Simulation summary

one O atom on free-standing graphene with a divacancy whose 4 rim atoms each carry one H by rev-vdW-DF2 on r²SCAN+rVV10 geometries (remark: r2SCAN+rVV10 missed the one such barrier measured; partly strain, at r2SCAN+rVV10's lattice constant) → energy relative to the free atom (at the transition state for passing through) -2.03 eV, energy relative to ½ O2 (at the transition state for passing through) 1.03 eV, energy relative to an adatom on the pristine sheet (at the transition state for passing through) 0.15 eV
one Se atom on free-standing graphene bearing a 21.8° tilt boundary built from pentagons and heptagons by RPBE-D3(0) on r²SCAN+rVV10 geometries (remark: r2SCAN+rVV10 missed the one such barrier measured; bonds of the sheet break open; partly strain, at r2SCAN+rVV10's lattice constant) → energy relative to the free atom (at the transition state for passing through) 5.36 eV
one Zr atom on free-standing monolayer 1H-MoTe2 with O in place of one Te of the upper face by r²SCAN+rVV10 (remark: this method missed its lab check) → energy relative to the free atom (at the transition state for passing through) -2.02 eV, energy relative to bulk Zr (at the transition state for passing through) 3.93 eV, energy relative to an adatom on the pristine sheet (at the transition state for passing through) 0.22 eV
one Br atom on free-standing monolayer h-BN with a six-atom pore (one ring) whose 6 edge atoms are each terminated by one H by r²SCAN+rVV10 (remark: r2SCAN+rVV10 missed the one such barrier measured) → energy relative to the free atom (at the transition state for passing through) 0.79 eV, energy relative to ½ Br2 (at the transition state for passing through) 1.94 eV, energy relative to an adatom on the pristine sheet (at the transition state for passing through) 1.31 eV